Computed values

| Crystal | Symmetry | System | Method | Density of states within about 0.4 eV of the Fermi energy [states/eV per atom] |
|---|---|---|---|---|
| tetragonal Ag2CuSnS4 | I-4 | point defect In_Sn, on 1 of 4 sublattice sites | PBEsol | 0.546 |